tetragonal Na₂Bi₂O₂SSe [No. 99]
functional: rev-vdW-DF2
electron effective mass: 0.24 electron masses

orthorhombic ordered CaTe₀.₂Se₀.₈ [No. 71]
functional: PBEsol
remark: doubtful
electron effective mass: 0.37 electron masses

hexagonal Sr₂CaI₆ [No. 189]
functional: r2SCAN+D3(BJ)-ATM
electron effective mass: 0.47 electron masses

trigonal BaCaLi₂P₂ [No. 164]
functional: PBEsol
electron effective mass: 0.45 electron masses

tetragonal MgHgZn₂Se₄ [No. 115]
functional: TASK
electron effective mass: 0.18 electron masses

LiTaIrIn [F-43m]
functional: PBEsol
electron effective mass: 0.42 electron masses

magnesite (magnesium carbonate) [No. 167], +1.5% biaxial strain in the (0001) plane, other dimensions held
functional: PBEsol
electron effective mass: 1.15 electron masses

AsPO4 [Cmcm]
functional: r2SCAN
electron effective mass: 1.34 electron masses